First-principles data

Y₂O(SeO₃)₂ in I4/m by DFT-r2SCAN → volume 17.5 Å³ per atom
Ca₂CdO₃ in Immm, fluorine-on-oxygen substitution (F_O) by a hydrogen-like model (on r2SCAN+rVV10's band mass) (remark: a hydrogen-like estimate) → HSE06 depth of the defect's deepest level from the nearer band edge 0.02 eV, HSE06 fluorine donor ionization energy 0.02 eV
RbSr4GdAg6(AsO4)6 in P-1 by DFT-r2SCAN (remark: the magnetic order is undecided) → magnetic moment per atom 0.17 μ_B/atom
Sc6MoO12 in R-3 by DFT-HSE06 → magnetic moment per atom 0.00 μ_B/atom
ScZr₂C₃ in C2/m by DFT-r2SCAN → volume 13.0 Å³ per atom
Sr₃In₄Ga₂As₆ in C2/m by DFT-HSE06 → calculated VBM–CBM gap 0.00 eV
cupric selenate (CuSeO₄) in P-1 by r2SCAN+U+rVV10, with HSE06's ε∞ → static εr 8.3
PdAl in Pnma by DFT-r2SCAN → density 7.72 g/cm3, decomposition energy (negative if stable) 109 meV/atom, cohesive energy (E_coh) 4.66 eV atom⁻¹, total density of states (TDOS) at EF 0.23 per eV per atom; vs experiment: PdAl (rhombohedral, R-3): density = 7.75 g/cm³ (298 K, X-ray density, X-ray diffraction)
antifluorite dipotassium monoxide by DFT-HSE06 → calculated VBM–CBM gap 3.15 eV
CsCl-type TmIr, nonmagnetic calculation by DFT-r2SCAN → density 15.88 g/cm3, total density of states (TDOS) at EF 0.344 per eV per atom
Hf4Ir2Pd2Sn2SbAs in R3m, (11-20) surface by DFT-r2SCAN → work function 4.19 eV
Ca₄Bi₂O₉ in P-3c1, (0001) face by DFT-r2SCAN → γ_surf 0.87 J/m2
Sr₁₂Al₁₄O₃₂Te in I-4, (1 3 0) face by DFT-r2SCAN → γ_surf 1.11 J/m2
Y₃Sc₂Pt₃ in P6₃/mcm by DFT-r2SCAN → bulk elastic modulus 89 GPa
Cu₄O₄N in P-1 by r2SCAN+U+rVV10 → enthalpy of formation -0.60 eV atom⁻¹
TaMo₅N₉ in Cm by DFT-r2SCAN → enthalpy of formation -0.66 eV atom⁻¹